Calculated properties

When ordered Mg0.5Zn0.5Se [#156] is calculated with PET-MAD-S 1.6 (machine-learned potential), the G_VRH is 21.58 GPa, the VRH Young's modulus is 56.98 GPa, the elastic stiffness coefficient c11 is 83.25 GPa, the elastic stiffness coefficient c12 is 38.99 GPa, the elastic stiffness coefficient c13 is 33.31 GPa and the elastic stiffness coefficient c33 is 97.33 GPa.
When CSi9 [#119] is calculated with SevenNet-l3i5 (machine-learned potential), the G_VRH is 47.67 GPa, the VRH Young's modulus is 123.4 GPa, the elastic stiffness coefficient c11 is 153.0 GPa, the elastic stiffness coefficient c12 is 53.06 GPa, the elastic stiffness coefficient c13 is 81.79 GPa and the elastic stiffness coefficient c33 is 169.1 GPa.
We ran PET-MAD-S 1.6 (machine-learned potential) on BiSbTe3 [Cc] and found that its G_VRH is 7.24 GPa, its VRH Young's modulus is 18.96 GPa, its Poisson's ratio ν_H in the Hill approximation is 0.309, its v_L (polycrystal) is 1.979 km s⁻¹, its speed of sound (shear waves, polycrystal) is 1.040 km s⁻¹ and its Debye temperature from elastic wave velocities is 105.5 K.
When ordered Ta2.5Nb2.5Ge3 [#8] is calculated with PET-OMat-S (machine-learned potential), the G_VRH is 109.1 GPa, the VRH Young's modulus is 274.0 GPa, the Poisson's ratio ν_H in the Hill approximation is 0.256, the v_L (polycrystal) is 5.481 km s⁻¹, the speed of sound (shear waves, polycrystal) is 3.140 km s⁻¹ and the Debye temperature from elastic wave velocities is 404.5 K.
We ran PBEsol on Cs2CuNaO2 [#12] and found that its G_VRH is 4.70 GPa, its VRH Young's modulus is 12.33 GPa, its Poisson's ratio ν_H in the Hill approximation is 0.312, its v_L (polycrystal) is 2.186 km s⁻¹ and its speed of sound (shear waves, polycrystal) is 1.143 km s⁻¹.
When Hf4Cr2CN [P-3m1] is calculated with PET-OMat-S (machine-learned potential), the G_VRH is 71.62 GPa, the VRH Young's modulus is 187.0 GPa, the elastic stiffness coefficient c11 is 276.4 GPa, the elastic stiffness coefficient c12 is 119.9 GPa, the elastic stiffness coefficient c13 is 98.48 GPa and the elastic stiffness coefficient c33 is 259.2 GPa.
When Ge2Nb [#139] is calculated with SevenNet-l3i5 (machine-learned potential), the G_VRH is 80.97 GPa, the VRH Young's modulus is 202.0 GPa, the elastic stiffness coefficient c11 is 231.8 GPa, the elastic stiffness coefficient c12 is 108.1 GPa, the elastic stiffness coefficient c13 is 64.90 GPa and the elastic stiffness coefficient c33 is 260.4 GPa.
When AuAg12In3 [Pmmm] is calculated with PET-OMAD-S (machine-learned potential), the G_VRH is 29.11 GPa, the VRH Young's modulus is 79.84 GPa, the Poisson's ratio ν_H in the Hill approximation is 0.371, the v_L (polycrystal) is 3.607 km s⁻¹, the speed of sound (shear waves, polycrystal) is 1.633 km s⁻¹ and the Debye temperature from elastic wave velocities is 211.3 K.
When rock-salt CdTe [Fm-3m] is calculated with PET-MAD-S 1.6 (machine-learned potential), the G_VRH is 25.81 GPa, the VRH Young's modulus is 66.02 GPa, the Poisson's ratio ν_H in the Hill approximation is 0.279, the v_L (polycrystal) is 3.454 km s⁻¹, the speed of sound (shear waves, polycrystal) is 1.912 km s⁻¹ and the Debye temperature from elastic wave velocities is 208.3 K. When CdTe (F-43m) is measured, the shear modulus is 14.2 GPa. When CdTe (cubic, F-43m) is measured, the Young's modulus is 36.52 GPa. When CdTe (zinc blende, F-43m) is measured, the Debye temperature is 163 K (from elastic constants). When CdTe (zincblende, F-43m) is measured, the Poisson's ratio is 0.41, the longitudinal speed of sound is 3.4 km/s (300 K) and the transverse speed of sound is 1.7 km/s (300 K).
When SnSi7 [Pm] (on the lattice of GeSi7) is calculated with PBE, the G_VRH is 51.67 GPa and the VRH Young's modulus is 132.3 GPa.
When CdH2O4Sn [#6] is calculated with MACE-MPA-0 (machine-learned potential), the G_VRH is 51.03 GPa and the VRH Young's modulus is 130.1 GPa.
When rock-salt LaP [Fm-3m] is calculated with PET-OMAD-S (machine-learned potential), the G_VRH is 20.44 GPa, the VRH Young's modulus is 55.73 GPa, the elastic stiffness coefficient c11 is 152.5 GPa, the elastic stiffness coefficient c12 is 25.52 GPa and the elastic stiffness coefficient c44 is 7.21 GPa.